First-principles data

La2HfO5 (Pnma), (001) surface, top layer O, then La; r2SCAN; occupied surface-state energy relative to the VBM 0.56 eV; depth of empty surface states below the conduction band minimum 0.36 eV; direction-averaged surface stress (tensile positive) 1.5 N/m
BaLaAgS3 (Cmcm), (130) surface, top layer Ag, then BaS; r2SCAN+rVV10; occupied surface-state energy relative to the VBM 0.15 eV; direction-averaged surface stress (tensile positive) 0.8 N/m
MgB2O4 (C2/c), (40-1) surface, top layer O, then BO; r2SCAN; occupied surface-state energy relative to the VBM 0.56 eV; depth of empty surface states below the conduction band minimum 1.42 eV; direction-averaged surface stress (tensile positive) 0.2 N/m
SrCuTeF (P4/nmm), (100) surface, ending in SrCuTeF over SrCuTeF; r2SCAN; occupied surface-state energy relative to the VBM 0.19 eV; depth of empty surface states below the conduction band minimum 0.20 eV; direction-averaged surface stress (tensile positive) 0.1 N/m